DFT results

DFT-PBE gives RhRu2 in No. 164 a density of states within about 0.2 eV of the Fermi level of 0.984 states/eV per atom.

DFT-r2SCAN gives PdTe2 in P-3m1 (at 4 GPa) (remark: without LO-TO splitting) a highest zone-center phonon frequency of 188 cm-1.

DFT-r2SCAN predicts that AlBAs2 in No. 164 has a density of states within about 0.2 eV of the Fermi level of 0.351 states/eV per atom.

non-SCC DFTB (tight binding) gives 3C-silicon carbide (-1% [001] uniaxial strain) an energy relative to the unstrained cell of 1.167 meV/atom and a uniaxial stress, positive in tension of -3.546 GPa.

DFT-PBEsol predicts that La2CoZrO6 in P4/mmm has a density of states within about 0.2 eV of the Fermi level of 0.186 states/eV per atom, a spin polarisation near the Fermi level of -21.48 % and a largest spin moment on one atom of 0.400 μB.

DFT (LDA) gives PbNbS2 in No. 194 an elastic constant C44 of 7.21 GPa and a Poisson's ratio (Hill average) of 0.346.

PET-OMAD-S+D3(BJ) (machine-learned potential) gives GaIn2Sc5N8 in No. 8 (-0.75% [100] uniaxial strain) an energy relative to the unstrained cell of 0.669 meV/atom and a uniaxial stress, positive in tension of -2.587 GPa.

DFT-PBEsol predicts that Ba2RuPbO6 in P4/mmm (+2.4% uniaxial strain along [100]) has a volume of 14.8 Å³/atom.

MACE-MPA-0 (machine-learned potential) gives ReHf2WS5Se3 in No. 6 (remark: doubtful: it includes the strain energy of another functional's geometry) a formation energy of -0.88 eV/atom.

vdW-DF predicts that anatase-type stannic oxide has a mean electron effective mass of 0.16 m_e. Measurements on SnO2 (P42/mnm) find an electron mass of 0.3 m_e (density-of-states).

r2SCAN+rVV10 predicts that AlGaB2N4 in No. 156 has a density of states within about 0.2 eV of the Fermi level of 0.314 states/eV per atom.

rigid-ion Morse (force field) gives Cu2O in Pn-3m (-1.5% uniaxial strain along [111]) an energy relative to the unstrained cell of 0.532 meV/atom and a uniaxial stress, positive in tension of -0.879 GPa.

DFT (LDA) gives ordered ReS1.5Se0.5 in No. 156 (using the W2S3Se cell parameters) a net magnetic moment of 0.00 μB/atom.

DFT-r2SCAN predicts that PtNi in No. 187 (+2.4% [0001] uniaxial strain) has a theoretical band gap of 0.00 eV. As measured, unstrained Pt0.5Ni0.5 (alloy, disordered fcc, Fm-3m) has a band gap of 0 eV (a metal, no gap).

PBE+U predicts that AgCr6Li2O12 in No. 147 has a lattice constant a of 9.081 Å and a lattice constant c of 2.963 Å.

DFT-r2SCAN gives MoSiC2 in No. 160 a density of states within about 0.4 eV of the Fermi level of 0.441 states/eV per atom.

PBE+D3(BJ) predicts that Sn3NbSe8 in No. 187 (-1.2% [11-20] uniaxial strain) has a volume of 23.2 Å³/atom.

GFN1-xTB (tight binding) gives FeCoNi2Si8 in Cm a volume of 14.3 Å³/atom.

DFT (LDA) gives ZnCdSSe in No. 156 a volume of 22.9 Å³/atom.

DFT-PBEsol predicts that K3Sb (potassium antimonide) in No. 194 (+2% equibiaxial strain in (0001), other strain components zero) has a mean distance to the nearest neighbour of 3.537 Å, a shortest distance from Sb to its first shell of neighbours of 3.534 Å and a longest distance from Sb to its first shell of neighbours of 3.980 Å.

DFT-PBEsol gives ordered InP0.5Sb0.5 in No. 166 a lowest optical phonon at the zone centre (negative if imaginary) of 78.74 cm⁻¹.

DFT-PBE gives YAl3 (yttrium trialuminide) in No. 225 a theoretical band gap of 0.00 eV.

MACE-MPA-0 (machine-learned potential) gives Mn4Ga3Al in Pmmm a volume of 13.7 Å³/atom.

DFT-PBEsol predicts that an atomically thin sheet of TiZrS2Se2 (in-plane uniaxial ε = +1%, ⊥ shortest lattice translation) has a lattice constant a of 3.540 Å, a lattice constant b of 6.228 Å, a mean distance to the nearest neighbour of 2.488 Å, a height between the outermost atoms of 3.150 Å, a shortest distance from Se to its first shell of neighbours of 2.557 Å and a longest distance from Se to its first shell of neighbours of 2.667 Å.

DFT-PBE predicts that Ti4CoFeO8 in No. 216 has a density of states within about 0.4 eV of the Fermi level of 0.697 states/eV per atom, a spin polarisation near the Fermi level of -58.63 % and a largest spin moment on one atom of 3.313 μB.

DFT-r2SCAN predicts that vacancy-ordered double perovskite cesium hexachloropalladate(IV) has a theoretical smallest direct gap of 1.651 eV.

rev-vdW-DF2 gives PtWTe4 in P2/m a volume of 26.2 Å³/atom.

AM05 gives 2H-zinc(II) sulfide a theoretical smallest direct gap of 2.293 eV. As measured, it has a band gap of 3.91 eV (2H, 2 K, gap at Gamma).

rev-vdW-DF2 gives Sn8S3Se3Te2 in Pm (+3% uniaxial strain along [100]) a theoretical smallest direct gap of 0.634 eV.

MACE-MPA-0 (machine-learned potential) gives Ta6GeSi in Pm-3 (-1% biaxial strain in the (001) plane) an energy relative to the unstrained cell of 4.713 meV/atom and a mean in-plane stress, positive in tension of -4.758 GPa.

DFT-PBE gives FeMnTe2 in No. 164 (biaxial ε∥ = +1%, (0001) plane) a density of states within about 0.2 eV of the Fermi level of 0.554 states/eV per atom, a spin polarisation near the Fermi level of 17.75 % and a largest spin moment on one atom of 3.341 μB.

DFT-PBEsol gives Ni8CO in No. 123 a net magnetic moment of 0.23 μB/atom.